Calculated properties

CuNbO3 (R-3c, no. 167), under uniaxial strain of -1% in the [11-20] direction
functional: GGA-PBE
remark: doubtful: the gap is so narrow that the bands may be inverted
average electron effective mass: 0.50 mₑ

Ge2Bi2SeTe4 (Cm, no. 8)
functional: GGA-PBEsol
remark: doubtful: the gap is so narrow that the bands may be inverted
average electron effective mass: 0.34 mₑ

Al2SeS (R3m, no. 160)
functional: PBE+D3(BJ)
average electron effective mass: 0.46 mₑ

LaSc2BO6 (R32, no. 155)
functional: GGA-PBE
remark: doubtful
average electron effective mass: 2.93 mₑ

CdZnGeO4 (Imma, no. 74), with the lattice vectors of CdZnSiO4
functional: GGA-PBEsol
average electron effective mass: 0.22 mₑ

InGaSe2 (P3m1, no. 156), under biaxial strain of +0.75% in the (0001) plane
functional: GLLB-SC
average electron effective mass: 0.12 mₑ

Ge3Si3N8 (P-6, no. 174), under biaxial strain of -3% in the (0001) plane
functional: GGA-PBEsol
average electron effective mass: 0.42 mₑ

Ta2O5 (Pmm2, no. 25), under biaxial strain of +1.2% in the (001) plane
functional: PW91
average electron effective mass: 0.55 mₑ